DFT results

At the HISS level, orthorhombic SrMgZn2F8 [Cmmm] (remark: doubtful) shows a direction-averaged hole mass m_h (harmonic mean) of 6.730 m_0. According to SCAN+rVV10, trigonal HfP2O6F2 [P-3m1] (remark: doubtful) has a direction-averaged hole mass m_h (harmonic mean) of 2.117 m_0. At the DFT (PBEsol) level, rhombohedral SrCa7N4H4 [R3m] (remark: doubtful) shows a direction-averaged hole mass m_h (harmonic mean) of 3.020 m_0. At the DFT (PBEsol) level, monoclinic PbGe3Sn8S8Te2Se2 [Cm] (remark: doubtful: the gap is so narrow that the bands may be inverted) shows a direction-averaged hole mass m_h (harmonic mean) of 0.229 m_0. According to r2SCAN+D3(BJ), ScZrTaO6 [P42nm] has a direction-averaged hole mass m_h (harmonic mean) of 2.014 m_0. At the rVV10 level, Sn2S3Se [P-1] (remark: doubtful: differences from other cells or methods may come from unequal k-meshes, smearings or other settings) shows a direction-averaged hole mass m_h (harmonic mean) of 2.556 m_0. According to r2SCAN meta-GGA, Mg2Zn8Se2TeS7 [Pm] has a direction-averaged hole mass m_h (harmonic mean) of 0.404 m_0 and an energy relative to the composition-weighted average of MgZn4SeTe4 and MgZn4SeS4 in their R3m forms of 10.57 meV/atom. At the HSE06 hybrid DFT level, monoclinic La4Y2C3Se3 [C2/m] shows a direction-averaged hole mass m_h (harmonic mean) of 0.362 m_0. According to r2SCAN+D3(BJ)-ATM, CsLiSeO4 [F-43m] (remark: doubtful) has a direction-averaged hole mass m_h (harmonic mean) of 2.756 m_0. At the SCAN level, rhombohedral Li3VS3Se [R3m] (remark: doubtful) shows a direction-averaged hole mass m_h (harmonic mean) of 1.874 m_0. According to DFT (PBEsol), monoclinic InGaAl2O6 [C2/c] has a direction-averaged hole mass m_h (harmonic mean) of 1.001 m_0, a G_VRH of 61.00 GPa, a Young's modulus (Voigt–Reuss–Hill average) of 155.7 GPa, a Poisson's ratio (Hill) of 0.276 and a longitudinal sound velocity v_l (polycrystalline) of 6.427 km/s. According to r2SCAN meta-GGA, Be2GeSiAs3P [P1] has a direction-averaged hole mass m_h (harmonic mean) of 0.229 m_0, a G_VRH of 63.69 GPa, a Young's modulus (Voigt–Reuss–Hill average) of 152.6 GPa, an energy relative to the composition-weighted average of Be2GeSiP4 and Be2GeSiAs4 in their I-4 forms of 3.773 meV/atom, a Poisson's ratio (Hill) of 0.198 and a longitudinal sound velocity v_l (polycrystalline) of 6.391 km/s.